1. Sn2Ti3Zr3Si (P-62m), antimony substituting for tin, 16.7% Sb doping: GGA-PBEsol density of states within about 0.4 eV of the Fermi energy 0.609 states/eV per atom
2. Al8HfSc3 (Cm), neutral vacant aluminum site (site 4 of 4), 36-atom host supercell: GGA-PBEsol density of states within about 0.4 eV of the Fermi energy 0.604 states/eV per atom
3. W3TaS2Se6 (P-6m2): r2SCAN+D3(BJ) density of states within about 0.4 eV of the Fermi energy 0.167 states/eV per atom
4. Pt4YCa3 (I4/mmm), neutral vacant yttrium site, 32-atom host supercell: r2SCAN+SOC density of states within about 0.4 eV of the Fermi energy 0.295 states/eV per atom
5. Sn3In3Au3Pd (P3m1), neutral antisite palladium on the tin sublattice (6-fold site), 30-atom host supercell: HSE06 (remark: doubtful) density of states within about 0.4 eV of the Fermi energy 0.324 states/eV per atom
6. PdLa2Si3 (P6/mmm): HSE06 density of states within about 0.4 eV of the Fermi energy 0.345 states/eV per atom
7. IrCs2ClBr5 (I4mm): GGA-PBEsol density of states within about 0.4 eV of the Fermi energy 0.682 states/eV per atom, spin polarization near the Fermi level -28.05 %, largest local magnetic moment (spin contribution) 0.520 μB
8. Ni6SiSb (P4/mmm), tin substituting for silicon, 1 of 4 replaced: r²SCAN density of states within about 0.4 eV of the Fermi energy 0.631 states/eV per atom